Simulation summary

| Compound | Space group | System | Functional | Result |
|---|---|---|---|---|
| BrI | Cmcm | started as Cmcm | DD-RSH-CAM | calculated minimum direct band gap 2.253 eV |
| ordered Si₀.₃₇₅Ge₀.₆₂₅ | R3m | under biaxial strain of +1.5% in the (0001) plane | DFT-HSE06 | calculated minimum direct band gap 0.939 eV; strain energy 5.650 meV/atom; average in-plane stress (tensile positive) 2.875 GPa |
| K4Pt2Te3Se | Cm | +1.6% biaxial strain in the (100) plane | r2SCANh | calculated minimum direct band gap 1.973 eV |
| C₂Cl₃N | Cmc2₁ | P = 3 GPa | r2SCANh | calculated minimum direct band gap 5.559 eV |
| C12H24N2Te2 | P-1 | - | HSE06+D3(BJ) | calculated minimum direct band gap 1.669 eV |
| PtRaCl₆ | R3̄m | under biaxial strain of -0.75% in the (0001) plane | MN12-SX | calculated minimum direct band gap 3.271 eV; 50th-percentile optical transition energy 9.443 eV |
| InAuMg₂S₄ | I4̄2m | under biaxial strain of +2% in the (001) plane | DFT (LDA) | calculated minimum direct band gap 1.178 eV |
| Ge₂H₈N₂ | P2₁/c | - | DD-RSH-CAM | calculated minimum direct band gap 5.899 eV |